First-principles data

compound & space group & system & method & result \\
\hline
FeNiC2O6 & R-3 & - & DFT-PBEsol & DOS near EF (about ±0.4 eV) 0.334 states/eV per atom; spin polarization ratio near the Fermi energy -99.33 %; maximum atom-resolved spin moment 3.689 μB; mixing enthalpy with respect to R-3c FeCO3 and R-3c NiCO3 -10.60 meV atom⁻¹ \\
CrSi2-type tantalum digermanide & - & - & LAK & DOS near EF (about ±0.4 eV) 0.303 states/eV per atom \\
trigonal NbW3S4Se4 & P3m1, #156 & neutral missing W atom (v_W) (site 2 of 3), 36-atom host supercell & PBE+D3(BJ) & DOS near EF (about ±0.4 eV) 0.376 states/eV per atom \\
trigonal CrPtSe4 & P-3m1, #164 & Br-for-Se substitution (Br_Se) (next to 3 Cr), sublattice concentration 1/16 & rev-vdW-DF2 & DOS near EF (about ±0.4 eV) 0.319 states/eV per atom; spin polarization ratio near the Fermi energy 52.90 %; net spin magnetisation per cell 10.21 μB; maximum atom-resolved spin moment 2.809 μB \\
tetragonal ZrSnTe & P4/nmm, #129 & neutral Te-on-Zr antisite (Te_Zr), 24-atom host supercell & revPBE & DOS near EF (about ±0.4 eV) 0.307 states/eV per atom \\
orthorhombic TiIrO4 & Cmmm, #65 & N-for-O substitution (N_O) (next to 2 Ir and 1 Ti), x_N = 12.5% & DFT (LDA) & DOS near EF (about ±0.4 eV) 0.288 states/eV per atom \\
orthorhombic Pd6Au3In2Bi & Fmmm, #69 & - & DFT-PBEsol & DOS near EF (about ±0.4 eV) 0.389 states/eV per atom \\
cubic YAuCu4 & F-43m, #216 & Hf-for-Y substitution (Hf_Y), sublattice concentration 1/4 & DFT-PBEsol & DOS near EF (about ±0.4 eV) 0.478 states/eV per atom \\
trigonal Co2NiCu3 & P-3m1, #164 & - & DFT-r2SCAN & DOS near EF (about ±0.4 eV) 0.669 states/eV per atom; spin polarization ratio near the Fermi energy -59.20 %; maximum atom-resolved spin moment 1.912 μB \\
rocksalt yttrium antimonide & Fm-3m, #225 & neutral missing Y atom (v_Y), 32-atom host supercell & DFT-PBEsol & DOS near EF (about ±0.4 eV) 0.292 states/eV per atom \\
CoRu3Si8 & Pm-3m & - & DFT-PBE & DOS near EF (about ±0.4 eV) 0.508 states/eV per atom \\
fluorite-type cobalt disilicide & - & Pd-for-Co substitution (Pd_Co), sublattice concentration 1/8 & BLYP & DOS near EF (about ±0.4 eV) 0.308 states/eV per atom \\